Simulation summary

r2SCAN run on Ga₄As₃Sb (P4̄m2, No. 115), using the In₄As₃Sb cell parameters finished: Hill-averaged shear modulus GH = 28.33 GPa, modulus of elasticity (Hill average) = 56.67 GPa, c11 = 57.54 GPa, c12 = -3.23 GPa, c13 = 2.36 GPa, c33 = 52.00 GPa
r2SCAN run on calcia (CaO) finished: Hill-averaged shear modulus GH = 82.12 GPa, modulus of elasticity (Hill average) = 199.7 GPa, c11 = 234.6 GPa, c12 = 58.40 GPa, c44 = 78.35 GPa; vs experimental value: shear modulus 74 GPa (rock salt, 273 K, Hill average of single-crystal constants, ultrasonic pulse), Young's modulus 200 GPa (ceramic), C11 220.5 GPa (single crystal, 300 K, resonant ultrasound spectroscopy), C12 62 GPa (200 K), C44 81 GPa (NaCl type, single crystal, 298 K, adiabatic)